First-principles data

A neutral Pt vacancy in ScPt7 (space group I4/mmm) was studied in DFT-r2SCAN, where its net magnetic moment of the vacancy supercell relative to the pristine supercell equals 0.00 μB.
Within DFT-r2SCAN, a neutral Mg vacancy in Mg2NiIr2Ga (space group Cmcm) is found to have a net magnetic moment of the vacancy supercell relative to the pristine supercell of 0.00 μB.
Within r2SCAN+rVV10, a neutral I vacancy in Ba5BiI5 (space group C2/m) is found to have a net magnetic moment of the vacancy supercell relative to the pristine supercell of 0.00 μB.
A neutral Se vacancy in Ra9Hg2Se9 (space group I4/mmm) was studied in r2SCAN+rVV10, where its net magnetic moment of the vacancy supercell relative to the pristine supercell equals 0.00 μB.
Within DFT-r2SCAN, a neutral N vacancy in LaB7C3N4 (space group P6_3/m) is found to have a net magnetic moment of the vacancy supercell relative to the pristine supercell of 1 μB.
Within DFT-r2SCAN, a neutral Pt vacancy in MgPt8 (space group I4/mmm) is found to have a net magnetic moment of the vacancy supercell relative to the pristine supercell of 0.00 μB.
A neutral O vacancy in Mg4Mo6O15 (space group Fmm2) was studied in DFT-r2SCAN, where its net magnetic moment of the vacancy supercell relative to the pristine supercell equals 0.00 μB.
A neutral O vacancy in Bi3Ni3O11 (space group Pn-3) was studied in DFT-r2SCAN, where its net magnetic moment of the vacancy supercell relative to the pristine supercell equals -1.3 μB.
Within DFT-HSE06, a neutral O vacancy in olivine-type beryllium aluminate is found to have a net magnetic moment of the vacancy supercell relative to the pristine supercell of 0.00 μB.
A neutral Ca vacancy in CaIr (space group P63/mmc) was studied in DFT-r2SCAN, where its net magnetic moment of the vacancy supercell relative to the pristine supercell equals 0.00 μB.
A neutral O vacancy in LiTa(BO3)2 (space group R-3) was studied in DFT-r2SCAN, where its net magnetic moment of the vacancy supercell relative to the pristine supercell equals 0.00 μB.
A neutral N vacancy in Ti11Mo5N15 (space group P4mm) was studied in DFT-r2SCAN, where its net magnetic moment of the vacancy supercell relative to the pristine supercell equals 0.00 μB.
A neutral Ga vacancy in Y3Ga3V2O12 (space group Ia-3d) was studied in DFT-r2SCAN, where its net magnetic moment of the vacancy supercell relative to the pristine supercell equals -3 μB.
A neutral Se vacancy in NaSr4SnSe4 (space group I-4) was studied in DFT-r2SCAN, where its net magnetic moment of the vacancy supercell relative to the pristine supercell equals 0.00 μB.
A neutral Ge vacancy in BaGeN2 (space group Cmce) was studied in DFT-r2SCAN, where its net magnetic moment of the vacancy supercell relative to the pristine supercell equals 0.00 μB.
A neutral Ti vacancy in TiSn4Ge3O12 (space group P-1) was studied in DFT-r2SCAN (remark: unsure), where its net magnetic moment of the vacancy supercell relative to the pristine supercell equals 0.00 μB.
Within DFT-r2SCAN, a neutral Si vacancy in Gd8Si4O19 (space group P1) is found to have a net magnetic moment of the vacancy supercell relative to the pristine supercell of 0.00 μB.
Within DFT-r2SCAN, a neutral O vacancy in Pt4Sc3InO14 (space group R-3m) is found to have a net magnetic moment of the vacancy supercell relative to the pristine supercell of 0.00 μB.
A neutral Se vacancy in Sr2ThAs2Se (space group P-3m1) was studied in DFT-r2SCAN, where its net magnetic moment of the vacancy supercell relative to the pristine supercell equals 1.02 μB.
A neutral O vacancy in Ni7Ti9O24 (space group R3) was studied in DFT-r2SCAN, where its net magnetic moment of the vacancy supercell relative to the pristine supercell equals 0.01 μB.
A neutral Cu vacancy in CuInSi2As4 (space group I-4) was studied in r2SCAN+rVV10, where its net magnetic moment of the vacancy supercell relative to the pristine supercell equals 0.00 μB.
Within r2SCAN+rVV10, a neutral Se vacancy in spinel Y2CdSe4 (space group Fd-3m) is found to have a net magnetic moment of the vacancy supercell relative to the pristine supercell of 0.00 μB.
A neutral Ni vacancy in NiPt2Be3 (space group P-3m1) was studied in DFT-r2SCAN, where its net magnetic moment of the vacancy supercell relative to the pristine supercell equals -3.75 μB.
Within DFT-r2SCAN, a neutral O vacancy in NaSr5Mn6O18 (space group P63) is found to have a net magnetic moment of the vacancy supercell relative to the pristine supercell of 0.00 μB.
A neutral Bi vacancy in PbBi2S4 (space group Pnma) was studied in r2SCAN+rVV10, where its net magnetic moment of the vacancy supercell relative to the pristine supercell equals 1 μB.
Within DFT-r2SCAN, a neutral N vacancy in Li9W11N20 (space group C2/m) is found to have a net magnetic moment of the vacancy supercell relative to the pristine supercell of 0.00 μB.
Within DFT-r2SCAN, a neutral S vacancy in Ba4W3S7 (space group Fm-3m) is found to have a net magnetic moment of the vacancy supercell relative to the pristine supercell of 0.00 μB.
Within DFT-r2SCAN, a neutral Rh vacancy in Mg6Rh (space group Cmcm) is found to have a net magnetic moment of the vacancy supercell relative to the pristine supercell of 0.00 μB.
Within DFT-r2SCAN, a neutral N vacancy in Sr5Co2N4 (space group P4/ncc) is found to have a net magnetic moment of the vacancy supercell relative to the pristine supercell of 1 μB.
Within r2SCAN+rVV10, a neutral Se vacancy in RaSr2Ge2Si2Se (space group I4cm) is found to have a net magnetic moment of the vacancy supercell relative to the pristine supercell of 0.00 μB.
Within DFT-r2SCAN, a neutral Se vacancy in Hf9W4Se (space group P6_3/mmc) is found to have a net magnetic moment of the vacancy supercell relative to the pristine supercell of 0.00 μB.
Within DFT-r2SCAN, a neutral O vacancy in Ca3LaHf4O12 (space group Pm) is found to have a net magnetic moment of the vacancy supercell relative to the pristine supercell of 0.00 μB.